Relaxed structures from a DFT study of a neutral As atom on Si's site in clean Si(001)-2×1, strained by −1.5% in its plane

They can include metastable forms, forms that only their symmetry keeps from distorting, and reference structures, such as a clean host or a free molecule. Many lattices were held, and may come from another functional. Learned potentials proposed many of the starting structures, and made any amorphous part.

A slab (1 As, 32 H and 223 Si atoms, net moment 1 μB), relaxed in r2SCAN+rVV10 with the first 64 atoms held:
256
Lattice="15.1441 0 0 0 15.1441 0 0 0 32.5" pbc="T T F"
H 1.122 1.893 6
H 2.664 1.893 6
H 4.908 1.893 6
H 6.45 1.893 6
H 8.694 1.893 6
H 10.236 1.893 6
H 12.48 1.893 6
H 14.022 1.893 6
H 1.122 5.679 6
H 2.664 5.679 6
H 4.908 5.679 6
H 6.45 5.679 6
H 8.694 5.679 6
H 10.236 5.679 6
H 12.48 5.679 6
H 14.022 5.679 6
H 1.122 9.465 6
H 2.664 9.465 6
H 4.908 9.465 6
H 6.45 9.465 6
H 8.694 9.465 6
H 10.236 9.465 6
H 12.48 9.465 6
H 14.022 9.465 6
H 1.122 13.251 6
H 2.664 13.251 6
H 4.908 13.251 6
H 6.45 13.251 6
H 8.694 13.251 6
H 10.236 13.251 6
H 12.48 13.251 6
H 14.022 13.251 6
Si 0 1.893 6.98
Si 3.786 1.893 6.98
Si 7.572 1.893 6.98
Si 11.358 1.893 6.98
Si 0 5.679 6.98
Si 3.786 5.679 6.98
Si 7.572 5.679 6.98
Si 11.358 5.679 6.98
Si 0 9.465 6.98
Si 3.786 9.465 6.98
Si 7.572 9.465 6.98
Si 11.358 9.465 6.98
Si 0 13.251 6.98
Si 3.786 13.251 6.98
Si 7.572 13.251 6.98
Si 11.358 13.251 6.98
Si 0 0 8.354
Si 3.786 0 8.354
Si 7.572 0 8.354
Si 11.358 0 8.354
Si 0 3.786 8.354
Si 3.786 3.786 8.354
Si 7.572 3.786 8.354
Si 11.358 3.786 8.354
Si 0 7.572 8.354
Si 3.786 7.572 8.354
Si 7.572 7.572 8.354
Si 11.358 7.572 8.354
Si 0 11.358 8.354
Si 3.786 11.358 8.354
Si 7.572 11.358 8.354
Si 11.358 11.358 8.354
Si 1.894 0 9.721
Si 5.679 0 9.727
Si 9.465 -0.001 9.719
Si 13.251 0 9.728
Si 1.893 3.786 9.72
Si 5.679 3.785 9.727
Si 9.465 3.785 9.719
Si 13.251 3.786 9.727
Si 1.893 7.572 9.72
Si 5.679 7.573 9.726
Si 9.465 7.573 9.719
Si 13.251 7.572 9.727
Si 1.894 11.358 9.721
Si 5.679 11.359 9.727
Si 9.465 11.359 9.719
Si 13.251 11.358 9.727
Si 1.893 1.894 11.09
Si 5.678 1.893 11.101
Si 9.466 1.893 11.088
Si 13.251 1.894 11.103
Si 1.892 5.679 11.088
Si 5.677 5.679 11.099
Si 9.467 5.679 11.086
Si 13.252 5.679 11.101
Si 1.893 9.464 11.09
Si 5.678 9.466 11.101
Si 9.466 9.465 11.088
Si 13.251 9.465 11.102
Si 1.893 13.251 11.089
Si 5.679 13.251 11.102
Si 9.466 13.251 11.089
Si 13.252 13.251 11.102
Si 0.008 1.892 12.468
Si 3.78 1.892 12.47
Si 7.58 1.888 12.465
Si 11.35 1.892 12.469
Si 0.008 5.679 12.469
Si 3.778 5.679 12.467
Si 7.579 5.679 12.461
Si 11.35 5.679 12.466
Si 0.008 9.466 12.468
Si 3.78 9.467 12.47
Si 7.58 9.471 12.465
Si 11.35 9.467 12.469
Si 0.008 13.251 12.467
Si 3.779 13.252 12.467
Si 7.581 13.251 12.466
Si 11.352 13.252 12.467
Si 0.011 -0.001 13.84
Si 3.771 -0.001 13.842
Si 11.346 -0.001 13.841
Si 0.016 3.786 13.839
Si 3.772 3.789 13.842
Si 7.588 3.786 13.831
Si 11.354 3.789 13.84
Si 0.009 7.573 13.839
Si 3.767 7.57 13.842
Si 7.582 7.572 13.831
Si 11.349 7.57 13.839
Si 0.016 11.359 13.841
Si 3.775 11.36 13.842
Si 7.589 11.36 13.841
Si 11.352 11.36 13.841
Si 7.584 15.142 13.841
Si 13.25 -0.001 15.188
Si 1.895 3.783 15.242
Si 5.689 3.769 15.182
Si 9.465 3.767 15.233
Si 13.257 3.784 15.19
Si 1.887 7.576 15.241
Si 5.682 7.589 15.183
Si 9.457 7.591 15.232
Si 13.25 7.575 15.19
Si 1.896 11.36 15.24
Si 5.684 11.364 15.185
Si 9.471 11.364 15.237
Si 13.257 11.361 15.189
Si 1.89 15.142 15.24
Si 5.678 15.14 15.186
Si 9.464 15.139 15.237
Si 5.627 5.678 16.52
Si 13.253 5.68 16.547
Si 1.891 1.89 16.624
Si 5.674 1.885 16.554
Si 9.475 1.884 16.627
Si 13.255 1.891 16.551
Si 1.888 5.679 16.618
Si 9.519 5.68 16.588
Si 1.89 9.468 16.624
Si 5.672 9.474 16.552
Si 9.475 9.474 16.626
Si 13.254 9.468 16.552
Si 1.892 13.252 16.625
Si 5.68 13.251 16.554
Si 9.469 13.252 16.628
Si 13.254 13.252 16.553
Si 7.538 1.881 17.949
Si 7.536 9.479 17.945
Si 3.819 1.887 17.962
Si 11.403 1.886 17.964
Si 15.108 1.891 17.964
Si 3.809 5.68 17.978
As 7.536 5.678 17.961
Si 11.409 5.68 17.981
Si 15.106 5.678 17.966
Si 3.818 9.472 17.962
Si 11.402 9.471 17.964
Si 15.107 9.468 17.964
Si 3.823 13.252 17.96
Si 7.537 13.251 17.96
Si 11.4 13.253 17.963
Si 15.108 13.251 17.963
Si 3.816 3.778 19.334
Si 11.404 3.777 19.335
Si 15.069 3.784 19.337
Si 3.857 7.581 19.336
Si 11.443 7.581 19.34
Si 15.109 7.574 19.334
Si 3.819 11.363 19.337
Si 7.497 11.361 19.345
Si 11.396 11.362 19.338
Si 15.067 11.36 19.339
Si 3.864 15.141 19.338
Si 7.541 15.14 19.343
Si 11.439 15.141 19.342
Si 15.111 15.142 19.336
Si 7.507 3.733 19.378
Si 7.545 7.625 19.37
Si 1.917 -0.001 20.597
Si 1.868 3.787 20.601
Si 9.467 3.793 20.611
Si 1.913 7.573 20.599
Si 9.504 7.565 20.608
Si 1.869 11.361 20.598
Si 9.446 11.361 20.6
Si 9.492 15.141 20.602
Si 5.707 -0.001 20.818
Si 13.283 -0.001 20.822
Si 5.636 3.793 20.827
Si 13.231 3.787 20.824
Si 5.692 7.566 20.824
Si 13.285 7.573 20.825
Si 5.649 11.36 20.818
Si 13.226 11.36 20.821
Si 1.895 1.892 21.944
Si 9.461 1.888 21.947
Si 1.894 5.68 21.947
Si 1.893 9.467 21.943
Si 9.458 9.47 21.944
Si 1.896 13.253 21.948
Si 9.465 5.679 21.962
Si 9.466 13.25 21.953
Si 5.684 1.89 22.23
Si 13.254 1.893 22.233
Si 5.682 5.68 22.242
Si 13.253 5.679 22.235
Si 5.683 9.469 22.23
Si 13.251 9.468 22.233
Si 5.682 13.252 22.233
Si 13.253 13.251 22.235
Si 3.686 1.786 23.485
Si 11.256 1.789 23.485
Si 0.106 2.003 23.489
Si 7.676 2.004 23.488
Si 0.105 5.567 23.491
Si 7.676 5.567 23.498
Si 3.682 5.794 23.492
Si 11.261 5.792 23.496
Si 3.683 9.354 23.483
Si 11.251 9.356 23.482
Si 0.103 9.576 23.489
Si 7.675 9.572 23.489
Si 0.105 13.14 23.492
Si 7.674 13.138 23.492
Si 3.688 13.365 23.489
Si 11.259 13.363 23.492
Si 0.988 -0.001 24.233
Si 2.808 3.788 24.236
Si 10.377 3.789 24.234
Si 0.985 7.572 24.232
Si 8.551 7.571 24.24
Si 2.811 11.36 24.233
Si 10.375 11.361 24.231
Si 8.547 15.142 24.233
Si 3.203 0.004 24.978
Si 10.76 0.007 24.968
Si 0.594 3.784 24.98
Si 8.164 3.782 24.982
Si 3.198 7.577 24.981
Si 10.766 7.579 24.977
Si 0.597 11.356 24.978
Si 8.163 11.355 24.977

A slab (1 As, 32 H and 223 Si atoms, net moment 1 μB), relaxed in r2SCAN+rVV10 with the first 64 atoms held:
256
Lattice="15.1441 0 0 0 15.1441 0 0 0 32.5" pbc="T T F"
H 1.122 1.893 6
H 2.664 1.893 6
H 4.908 1.893 6
H 6.45 1.893 6
H 8.694 1.893 6
H 10.236 1.893 6
H 12.48 1.893 6
H 14.022 1.893 6
H 1.122 5.679 6
H 2.664 5.679 6
H 4.908 5.679 6
H 6.45 5.679 6
H 8.694 5.679 6
H 10.236 5.679 6
H 12.48 5.679 6
H 14.022 5.679 6
H 1.122 9.465 6
H 2.664 9.465 6
H 4.908 9.465 6
H 6.45 9.465 6
H 8.694 9.465 6
H 10.236 9.465 6
H 12.48 9.465 6
H 14.022 9.465 6
H 1.122 13.251 6
H 2.664 13.251 6
H 4.908 13.251 6
H 6.45 13.251 6
H 8.694 13.251 6
H 10.236 13.251 6
H 12.48 13.251 6
H 14.022 13.251 6
Si 0 1.893 6.98
Si 3.786 1.893 6.98
Si 7.572 1.893 6.98
Si 11.358 1.893 6.98
Si 0 5.679 6.98
Si 3.786 5.679 6.98
Si 7.572 5.679 6.98
Si 11.358 5.679 6.98
Si 0 9.465 6.98
Si 3.786 9.465 6.98
Si 7.572 9.465 6.98
Si 11.358 9.465 6.98
Si 0 13.251 6.98
Si 3.786 13.251 6.98
Si 7.572 13.251 6.98
Si 11.358 13.251 6.98
Si 0 0 8.354
Si 3.786 0 8.354
Si 7.572 0 8.354
Si 11.358 0 8.354
Si 0 3.786 8.354
Si 3.786 3.786 8.354
Si 7.572 3.786 8.354
Si 11.358 3.786 8.354
Si 0 7.572 8.354
Si 3.786 7.572 8.354
Si 7.572 7.572 8.354
Si 11.358 7.572 8.354
Si 0 11.358 8.354
Si 3.786 11.358 8.354
Si 7.572 11.358 8.354
Si 11.358 11.358 8.354
Si 1.893 0 9.72
Si 5.679 0 9.727
Si 9.465 0 9.719
Si 13.251 0 9.727
Si 1.893 3.784 9.721
Si 5.681 3.781 9.728
Si 9.463 3.781 9.721
Si 13.251 3.784 9.728
Si 1.893 7.572 9.721
Si 5.68 7.572 9.723
Si 9.464 7.572 9.716
Si 13.251 7.572 9.728
Si 1.893 11.361 9.72
Si 5.681 11.363 9.728
Si 9.463 11.363 9.721
Si 13.251 11.361 9.728
Si 1.892 1.892 11.09
Si 5.677 1.891 11.105
Si 9.469 1.891 11.092
Si 13.253 1.892 11.103
Si 1.889 5.678 11.087
Si 5.661 5.683 11.099
Si 9.483 5.683 11.085
Si 13.255 5.678 11.1
Si 1.889 9.466 11.087
Si 5.661 9.461 11.099
Si 9.483 9.461 11.086
Si 13.256 9.466 11.1
Si 1.893 13.253 11.09
Si 5.677 13.253 11.105
Si 9.469 13.253 11.092
Si 13.254 13.253 11.103
Si 7.58 5.626 12.438
Si 7.58 9.518 12.438
Si 0.008 1.892 12.471
Si 3.776 1.89 12.47
Si 7.581 1.89 12.465
Si 11.353 1.89 12.47
Si 0.008 5.677 12.472
Si 3.769 5.67 12.473
Si 11.359 5.671 12.473
Si 0.008 9.468 12.472
Si 3.77 9.475 12.473
Si 11.359 9.475 12.473
Si 0.009 13.253 12.471
Si 3.776 13.255 12.47
Si 7.581 13.254 12.465
Si 11.354 13.255 12.47
Si 0.012 0 13.845
Si 3.77 0 13.847
Si 7.585 0 13.85
Si 11.346 0.001 13.847
Si 0.017 3.784 13.844
Si 3.771 3.78 13.846
Si 11.355 3.78 13.846
Si 0.01 7.572 13.84
Si 3.758 7.572 13.828
As 7.583 7.572 13.846
Si 11.356 7.573 13.83
Si 0.017 11.361 13.844
Si 3.772 11.365 13.846
Si 11.355 11.366 13.846
Si 7.59 3.772 13.863
Si 7.59 11.372 13.863
Si 1.89 0 15.245
Si 5.676 0 15.192
Si 9.466 0 15.246
Si 13.251 0.001 15.193
Si 1.894 3.783 15.247
Si 5.676 3.778 15.193
Si 9.479 3.778 15.247
Si 13.259 3.784 15.195
Si 5.623 7.573 15.232
Si 13.252 7.573 15.2
Si 1.895 11.362 15.247
Si 5.676 11.367 15.193
Si 9.479 11.367 15.246
Si 13.26 11.362 15.194
Si 1.887 7.572 15.251
Si 9.518 7.572 15.284
Si 1.894 1.891 16.631
Si 5.681 1.888 16.561
Si 9.467 1.888 16.636
Si 13.254 1.892 16.558
Si 1.892 5.676 16.629
Si 5.686 5.661 16.565
Si 9.46 5.661 16.64
Si 13.254 5.677 16.556
Si 1.892 9.468 16.629
Si 5.686 9.484 16.565
Si 9.46 9.484 16.639
Si 13.254 9.469 16.556
Si 1.893 13.254 16.632
Si 5.681 13.256 16.561
Si 9.467 13.256 16.636
Si 13.254 13.254 16.557
Si 3.823 1.892 17.967
Si 7.536 1.892 17.969
Si 11.399 1.892 17.967
Si 15.108 1.893 17.968
Si 3.82 5.683 17.968
Si 7.535 5.679 17.979
Si 11.402 5.683 17.968
Si 15.108 5.679 17.969
Si 3.819 9.462 17.968
Si 7.535 9.466 17.979
Si 11.401 9.463 17.968
Si 15.108 9.466 17.969
Si 3.823 13.253 17.967
Si 7.536 13.252 17.969
Si 11.4 13.253 17.968
Si 15.108 13.252 17.968
Si 3.865 0 19.343
Si 7.54 0 19.343
Si 11.437 0.001 19.344
Si 15.112 0.001 19.34
Si 3.824 3.786 19.338
Si 7.495 3.781 19.347
Si 11.391 3.786 19.339
Si 15.068 3.786 19.342
Si 3.866 7.572 19.345
Si 7.539 7.572 19.348
Si 11.436 7.573 19.344
Si 15.112 7.573 19.34
Si 3.823 11.359 19.339
Si 7.495 11.363 19.348
Si 11.391 11.36 19.339
Si 15.068 11.359 19.342
Si 1.918 0 20.601
Si 9.491 0 20.603
Si 1.872 3.788 20.599
Si 9.443 3.787 20.604
Si 1.917 7.572 20.602
Si 9.491 7.572 20.606
Si 1.871 11.357 20.599
Si 9.443 11.358 20.604
Si 5.709 0 20.825
Si 13.282 0 20.823
Si 5.65 3.786 20.826
Si 13.223 3.788 20.821
Si 5.707 7.572 20.828
Si 13.282 7.573 20.823
Si 5.649 11.358 20.826
Si 13.223 11.357 20.821
Si 1.896 1.895 21.945
Si 9.467 1.893 21.949
Si 1.895 5.679 21.949
Si 1.895 9.466 21.947
Si 1.895 13.251 21.948
Si 9.466 5.679 21.952
Si 9.466 9.466 21.951
Si 9.466 13.251 21.951
Si 5.68 1.893 22.236
Si 13.252 1.894 22.232
Si 5.68 5.678 22.238
Si 13.251 5.679 22.234
Si 5.68 9.466 22.238
Si 13.252 9.466 22.234
Si 5.68 13.252 22.237
Si 13.252 13.251 22.233
Si 3.683 1.784 23.49
Si 11.257 1.785 23.49
Si 0.104 2.005 23.486
Si 7.676 2.005 23.491
Si 0.103 5.566 23.49
Si 7.676 5.568 23.494
Si 3.683 5.79 23.493
Si 11.257 5.792 23.493
Si 3.683 9.355 23.492
Si 11.257 9.356 23.492
Si 0.104 9.575 23.489
Si 7.676 9.576 23.493
Si 0.103 13.137 23.488
Si 7.675 13.139 23.492
Si 3.684 13.362 23.492
Si 11.258 13.363 23.492
Si 0.978 -0.001 24.231
Si 8.552 0 24.235
Si 2.802 3.787 24.237
Si 10.378 3.788 24.236
Si 0.98 7.57 24.234
Si 8.554 7.572 24.238
Si 2.804 11.359 24.238
Si 10.378 11.36 24.236
Si 3.191 0.002 24.976
Si 10.765 0.003 24.976
Si 0.589 3.784 24.98
Si 8.165 3.785 24.982
Si 3.193 7.573 24.98
Si 10.768 7.575 24.981
Si 0.59 11.356 24.979
Si 8.165 11.358 24.982

A slab (1 As, 32 H and 223 Si atoms, net moment 1 μB), relaxed in r2SCAN+rVV10 with the first 64 atoms held:
256
Lattice="15.1441 0 0 0 15.1441 0 0 0 32.5" pbc="T T F"
H 1.122 1.893 6
H 2.664 1.893 6
H 4.908 1.893 6
H 6.45 1.893 6
H 8.694 1.893 6
H 10.236 1.893 6
H 12.48 1.893 6
H 14.022 1.893 6
H 1.122 5.679 6
H 2.664 5.679 6
H 4.908 5.679 6
H 6.45 5.679 6
H 8.694 5.679 6
H 10.236 5.679 6
H 12.48 5.679 6
H 14.022 5.679 6
H 1.122 9.465 6
H 2.664 9.465 6
H 4.908 9.465 6
H 6.45 9.465 6
H 8.694 9.465 6
H 10.236 9.465 6
H 12.48 9.465 6
H 14.022 9.465 6
H 1.122 13.251 6
H 2.664 13.251 6
H 4.908 13.251 6
H 6.45 13.251 6
H 8.694 13.251 6
H 10.236 13.251 6
H 12.48 13.251 6
H 14.022 13.251 6
Si 0 1.893 6.98
Si 3.786 1.893 6.98
Si 7.572 1.893 6.98
Si 11.358 1.893 6.98
Si 0 5.679 6.98
Si 3.786 5.679 6.98
Si 7.572 5.679 6.98
Si 11.358 5.679 6.98
Si 0 9.465 6.98
Si 3.786 9.465 6.98
Si 7.572 9.465 6.98
Si 11.358 9.465 6.98
Si 0 13.251 6.98
Si 3.786 13.251 6.98
Si 7.572 13.251 6.98
Si 11.358 13.251 6.98
Si 0 0 8.354
Si 3.786 0 8.354
Si 7.572 0 8.354
Si 11.358 0 8.354
Si 0 3.786 8.354
Si 3.786 3.786 8.354
Si 7.572 3.786 8.354
Si 11.358 3.786 8.354
Si 0 7.572 8.354
Si 3.786 7.572 8.354
Si 7.572 7.572 8.354
Si 11.358 7.572 8.354
Si 0 11.358 8.354
Si 3.786 11.358 8.354
Si 7.572 11.358 8.354
Si 11.358 11.358 8.354
Si 1.893 0 9.72
Si 5.679 0 9.727
Si 9.465 0 9.72
Si 13.251 0 9.727
Si 1.893 3.786 9.72
Si 5.679 3.786 9.727
Si 9.465 3.786 9.72
Si 13.251 3.786 9.727
Si 1.893 7.572 9.72
Si 5.679 7.572 9.727
Si 9.465 7.572 9.72
Si 13.251 7.572 9.727
Si 1.893 11.358 9.72
Si 5.679 11.358 9.727
Si 9.465 11.358 9.72
Si 13.251 11.358 9.727
Si 1.893 1.893 11.088
Si 5.679 1.893 11.101
Si 9.464 1.893 11.088
Si 13.251 1.893 11.101
Si 1.892 5.679 11.088
Si 5.678 5.679 11.102
Si 9.465 5.679 11.088
Si 13.25 5.679 11.101
Si 1.893 9.465 11.088
Si 5.678 9.465 11.101
Si 9.465 9.465 11.088
Si 13.251 9.465 11.101
Si 1.892 13.251 11.088
Si 5.678 13.25 11.101
Si 9.465 13.251 11.088
Si 13.251 13.251 11.101
Si 0.007 1.892 12.466
Si 3.778 1.893 12.466
Si 7.579 1.892 12.467
Si 11.35 1.893 12.467
Si 0.007 5.679 12.467
Si 3.777 5.679 12.467
Si 7.579 5.679 12.467
Si 11.35 5.679 12.467
Si 0.007 9.464 12.466
Si 3.778 9.465 12.467
Si 7.579 9.465 12.467
Si 11.35 9.465 12.467
Si 0.007 13.25 12.467
Si 3.778 13.25 12.467
Si 7.579 13.25 12.466
Si 11.35 13.251 12.467
Si 0.009 -0.001 13.839
Si 3.77 -0.001 13.838
Si 7.581 -0.001 13.84
Si 11.342 0 13.839
Si 0.014 3.785 13.838
Si 3.775 3.785 13.839
Si 7.587 3.785 13.838
Si 11.348 3.786 13.839
Si 0.008 7.572 13.839
Si 3.769 7.572 13.84
Si 7.58 7.572 13.84
Si 11.341 7.572 13.839
Si 0.013 11.357 13.839
Si 3.776 11.358 13.84
Si 7.587 11.358 13.839
Si 11.349 11.358 13.84
Si 13.247 0 15.186
Si 1.894 3.785 15.236
Si 5.681 3.784 15.184
Si 9.468 3.784 15.236
Si 13.255 3.785 15.186
Si 1.887 7.572 15.237
Si 5.674 7.573 15.187
Si 9.46 7.572 15.237
Si 13.246 7.572 15.186
Si 1.894 11.358 15.236
Si 5.683 11.358 15.186
Si 9.468 11.358 15.237
Si 13.254 11.357 15.188
Si 1.889 15.142 15.236
Si 5.674 15.141 15.186
Si 9.461 15.142 15.237
Si 5.677 1.891 16.546
Si 13.25 1.893 16.549
Si 5.676 5.677 16.546
Si 13.25 5.679 16.546
Si 5.678 9.466 16.55
Si 13.252 13.252 16.548
Si 1.89 1.891 16.618
Si 9.465 1.891 16.619
Si 1.889 5.678 16.619
Si 9.462 5.678 16.619
Si 1.89 9.466 16.62
Si 9.462 9.465 16.62
Si 13.247 9.463 16.551
Si 1.893 13.249 16.621
Si 5.68 13.249 16.551
Si 9.466 13.25 16.622
Si 3.82 1.889 17.954
Si 7.533 1.889 17.953
Si 11.394 1.89 17.958
Si 15.105 1.89 17.958
Si 3.82 5.678 17.954
Si 7.531 5.678 17.954
Si 11.393 5.678 17.954
Si 15.104 5.679 17.957
Si 3.82 9.469 17.956
Si 7.533 9.47 17.959
Si 11.391 9.466 17.96
Si 15.104 9.466 17.958
Si 3.823 13.245 17.958
Si 7.536 13.246 17.96
Si 11.397 13.251 17.957
Si 15.107 13.253 17.957
Si 7.54 -0.001 19.328
Si 11.438 -0.001 19.332
Si 15.108 -0.001 19.334
Si 3.814 3.784 19.323
Si 7.492 3.783 19.323
Si 11.389 3.786 19.327
Si 15.062 3.784 19.328
Si 3.861 7.573 19.324
Si 7.534 7.571 19.324
Si 11.431 7.568 19.328
Si 15.109 7.572 19.33
Si 3.827 11.356 19.339
Si 7.498 11.357 19.34
Si 11.388 11.362 19.332
Si 15.065 11.361 19.33
Si 3.865 15.14 19.326
Si 1.921 -0.001 20.587
Si 9.491 -0.001 20.589
Si 1.865 3.786 20.587
Si 9.434 3.778 20.589
Si 1.919 7.575 20.588
Si 9.485 7.588 20.587
Si 1.867 11.358 20.588
Si 9.443 11.353 20.602
Si 5.649 3.768 20.801
Si 13.219 3.779 20.808
Si 5.701 7.597 20.804
Si 13.273 7.575 20.808
Si 5.657 11.347 20.825
Si 13.222 11.364 20.808
Si 5.706 15.136 20.805
Si 13.277 15.142 20.819
Si 1.891 1.893 21.936
Si 9.466 1.89 21.941
Si 1.898 5.681 21.934
Si 9.458 5.681 21.909
Si 1.896 9.467 21.94
Si 9.423 9.465 21.949
Si 1.892 13.251 21.939
Si 9.462 13.255 21.943
Si 5.671 1.88 22.218
Si 13.247 1.893 22.232
Si 5.641 5.681 22.178
Si 13.255 5.677 22.21
Si 13.259 9.469 22.215
Si 5.681 13.25 22.227
Si 13.243 13.249 22.235
Si 5.709 9.465 22.256
Si 3.683 1.773 23.488
Si 11.256 1.761 23.503
Si 0.101 2.003 23.489
Si 7.662 2.007 23.473
Si 0.102 5.564 23.487
As 7.67 5.717 23.466
Si 11.248 5.723 23.468
Si 3.686 5.794 23.502
Si 3.695 9.349 23.486
Si 7.706 9.431 23.517
Si 11.258 9.421 23.459
Si 0.102 9.58 23.488
Si 0.098 13.134 23.49
Si 7.67 13.139 23.496
Si 3.686 13.36 23.486
Si 11.246 13.365 23.496
Si 8.556 0.008 24.239
Si 10.331 3.747 24.23
Si 2.801 3.78 24.228
Si 0.984 7.573 24.229
Si 2.803 11.352 24.23
Si 10.325 11.38 24.245
Si 0.987 15.139 24.23
Si 10.399 7.577 24.604
Si 8.12 11.313 24.935
Si 0.588 3.784 24.985
Si 8.092 3.818 24.961
Si 3.196 7.578 24.988
Si 8.026 7.588 25.008
Si 0.588 11.357 24.986
Si 3.201 15.138 24.984
Si 10.769 15.137 24.996
